{"formula": "reaction cyclo[C(CH)CCCHCH]* → CHCCHCHCC* on Al-terminated D023-ZrAl3(110)", "xc": "RPBE//rev-vdW-DF2", "intrinsic activation energy of the surface step, from the adsorbed reactant [eV]": 1.57}
{"formula": "an N vacancy with added Cl near the interface of Si3N4 on Si(001)", "case": "0.1 Å into the Si from interface 1", "xc": "TASK", "remark": "one site in one model; one charge is only metastable; the same calculation in HSE06 missed its lab check", "+2/+1 trap level above the silicon valence band edge [eV]": -0.03}
{"formula": "heavily doped GaSb (F-43m) with 3.12% substitution of Sb by O ([O] = 5.5×10²⁰ cm⁻³)", "case": "periodic neutral dopants, r2SCAN+rVV10 lattice of the undoped material, dopant site symmetry 3m, SOC not included", "xc": "r²SCAN", "remark": "not checked against measurements; another form is close in energy, and other methods may prefer it; its carriers are neither clearly free nor bound; the conduction band edge is ill-defined", "shift with doping of the lowest-lying state of the split conduction band minimum (CBM) [eV]": -0.890, "spectral weight (split conduction band edge, lowest level) [%]": 32, "E(2nd-lowest split CBM level, doped) − E_CBM(undoped) [eV]": 0.101, "fraction of conduction-band-edge spectral weight in the second lowest of the split levels [%]": 50}
{"formula": "polar orthorhombic (Pca21) ZrO2", "case": "(011) thin film, -2% biaxial misfit strain, collective polarization reversal passing through the tetragonal structure", "xc": "r²SCAN", "remark": "not checked against measurements", "ΔEsw (switching barrier) [meV per formula unit]": 35.3, "Ps = ΔP/2 along the c axis [μC/cm²]": 56.3}
{"formula": "reaction of MoBr4 with HCOOH to form Mo(HCOO)Br3 and HBr in the gas phase", "xc": "PBE0-D3(BJ)//ωB97X-D3(BJ)", "remark": "the same calculation in ωB97M-V missed its lab check on activation energies", "activation enthalpy ΔH‡ at 298 K for the triplet pathway from isolated reactants [kJ/mol]": 37.4}
{"formula": "magnesium monoxide", "sg": "Fm-3m, cubic", "case": "boron substitutional on magnesium complexed with an oxygen vacancy, charge 0, spin 1/2, about Cs symmetry, nucleus: O with 5 Mg at 1.98 to 2.06 Å, 2.75 Å from the atom with the most spin", "xc": "DD-PBE0 on HSE06 geometries", "isotropic part of the ¹⁷O hyperfine tensor [MHz]": -15.9, "¹⁷O anisotropic HFCC A_aniso (A∥ = A_iso + 2A_aniso) [MHz]": -2.40, "¹⁷O quadrupolar coupling constant CQ [MHz]": 1.27, "local spin population from Voronoi analysis [electrons]": 0.020}
{"formula": "RuH2(PF3)4 adsorbed on Ru(0001) precovered with 1.9 PF3 per nm²", "case": "1.59 nm² cell", "xc": "optB88-vdW//rev-vdW-DF2", "remark": "the same calculation in rev-vdW-DF2 missed its lab check on clean surfaces; an adsorbed state may be short-lived; it may split as it lands", "Ead (negative = bound) [eV]": -1.20}
{"formula": "(111) crystal plane of beta-phase PbF2, as a surface", "case": "reaction PbCl* + F* + HCl(g) → PbCl2* + HF(g) at a top Pb atom (originally bonded to 7 F), lateral cell area of 1.35 nm²", "xc": "r²SCAN+rVV10", "remark": "not checked against measurements; may include a rearrangement of the surface", "ΔE_uptake of the ligand [eV]": -0.29}
{"formula": "monoclinic HfO2", "sg": "P21/c", "case": "W on Hf's site next to interstitial H, net spin 2 μB at charge -1 and 1 μB at charge -2, in a metastable form at charge -2", "xc": "DD-r²SCAN", "remark": "the host also self-traps holes; such values missed their lab check", "vertical transition energy for radiative hole capture, initial charge state -2 [eV]": 4.84}
{"formula": "Si2Cl6 adsorbed on Si0.5Ge0.5(100), with OH on each dimer's Si and H on its Ge, on alternate sides of the row", "case": "coverage 0.82 per nm², intact", "xc": "RPBE-D3//r²SCAN+rVV10", "remark": "not checked against measurements; one random arrangement of the alloy", "energy of adsorption, negative when adsorption is favorable [eV]": -0.53}
{"formula": "inward diffusion of B at the Al-terminated (110) surface of the γ phase of TiAl", "case": "indices of the four-atom cell, 1.5 B atoms/nm², from its most stable site up to 2.15 Å deep to that 2.15 to 5 Å deep", "xc": "BEEF-vdW on rescaled rev-vdW-DF2 geometries", "remark": "not checked against measurements; a whole plane shifted sideways, so it may depend on the slab's size", "ZPE-uncorrected overall barrier [eV]": 2.21}
{"formula": "amorphous Ga-Zn-O with Ga:Zn = 1:2", "case": "Zn atom (bonded to 4 O at 1.87 to 2.06 Å), sample 4, generated by quenching, no defect introduced", "xc": "LAK on r²SCAN geometries", "remark": "such values missed their lab check; a learned potential made the glass", "⁶⁷Zn quadrupole coupling constant (C_Q) [MHz]": -23.5}
{"formula": "BH3 on Rh(111) precovered with C5HF6O2 (hfac) at 1.3 per nm²", "case": "1.57 nm² cell, hfac: hexafluoroacetylacetonate", "xc": "optB88-vdW//rev-vdW-DF2", "remark": "the same calculation in rev-vdW-DF2 missed its lab check on clean surfaces", "Ead (negative = bound) [eV]": -2.50}
{"formula": "cubic yttrium sesquioxide", "sg": "Ia-3, cubic", "case": "silicon substitutional on yttrium complexed with an oxygen vacancy, charge +2, spin 1/2, on the Y site with 6 O at a mean 2.28 Å, about C1 symmetry, nucleus: Y with 5 O at 2.19 to 2.46 Å, with the most spin", "xc": "DD-PBE0 on HSE06 geometries", "remark": "hardly checked against measurements for such a metal; the orbital term is left out, and may be large; the isotropic part lacks core polarization", "⁸⁹Y Fermi contact coupling a_iso [MHz]": -84.2, "⁸⁹Y dipolar hyperfine coupling constant T (A∥ = A_iso + 2T) [MHz]": -6.11}
{"formula": "ordered Ga0.5Al0.5Sb", "sg": "P-4m2, tetragonal", "case": "molybdenum substitutional on gallium, ordered alloy, under the most favorable growth conditions for the defect, Δμ_Mo = -0.18 eV and Δμ_Ga = -0.41 eV relative to the elemental phases", "xc": "r²SCAN+rVV10 with HSE06 band edges", "remark": "the defect may not keep this charge in a larger cell; not checked against measurements", "charge-state -2 formation energy (EF at the VB maximum) [eV]": 5.48}
{"formula": "Mg3CdTe4", "sg": "P-43m", "case": "As on Mg's site, an ordered alloy", "xc": "r²SCAN+rVV10 with HSE06 band edges", "remark": "a further charge may be stable", "most positive stable charge state [e]": 1}